First-principles data

S substituting for Te (site 1 of 3) in Hf5Te8 in C2/m (1 in 16) was studied in DFT-r2SCAN, where its a equals 13.29 Å, its b-axis lattice constant equals 8.030 Å, its lattice parameter c equals 9.448 Å, its average bond length at the dopant site (4 nearest neighbors) equals 2.660 Å and its volumetric strain based on volume per atom equals -2.015 %.

Within HISS, Ga4BNP4 in Cm is found to have a theoretical largest spacing between adjacent energy levels near the Fermi level of 1.581 eV and a theoretical E_LUMO − E_HOMO of 1.581 eV.

ordered GaTe0.375Se0.625 in P3m1 was studied in MACE-MPA-0+D3(BJ) (machine-learned potential), where its shear modulus (VRH average) equals 19.52 GPa, its VRH-averaged elastic modulus E equals 49.08 GPa, its single-crystal elastic constant C11 equals 76.14 GPa, its single-crystal elastic constant C12 equals 23.30 GPa, its single-crystal elastic constant C13 equals 15.66 GPa and its single-crystal elastic constant C33 equals 50.13 GPa.

Within DFT-r2SCAN, a substitutional Bi impurity at the Sn site in Cu2Sn in P4/nmm (on 1 of 8 sublattice sites) is found to have an electronic DOS in a window of about ±0.4 eV centered on the Fermi energy of 0.308 states/eV per atom.

Within DFT-HSE06, B4P3As in P3m1 is found to have an a of 3.225 Å, a lattice parameter c of 10.69 Å, a theoretical density of 3.641 g/cm³, a mean nearest-neighbor separation of 1.973 Å and a shortest interatomic distance of 1.959 Å.

LiH3Si2O6 in Fdd2 was studied in DFT-PBEsol, where its electron band mass equals 0.51 m_0.

The neutral N vacancy (site 1 of 4) in Ta3W3C2N4 in P3m1 (48-atom simulation cell, with respect to the elemental phases) was studied in DFT-PBEsol, where its E_form equals 4.00 eV.

Within HSEsol, BaMo2F8 in Immm (remark: not the ground state) is found to have a highest spin moment of any atom of 1.923 μB.